* zircon-type ZrSiO4, vacancy–La complex (V_{O}–La_{Zr}), charge 0, spin 1/2, about Cs symmetry, nucleus: Si with 3 O at 1.61 to 1.62 Å, with the most spin: r2SCAN on HSE06 geometries (remark: this charge is never the stable one; the isotropic part lacks core polarization) ²⁹Si Fermi contact term -545 MHz, anisotropic ²⁹Si hyperfine constant b (A∥ = a + 2b) -42.7 MHz
* 2H-molybdenum disulfide (space group P63/mmc), O–F complex (O_{S}–F_{S}), 2H polytype, at the measured lattice, charge +1, C3v symmetry, local vibrational mode: the 2nd highest of 3, 2-fold degenerate: DFT (PBEsol) mode frequency (harmonic) 508 1/cm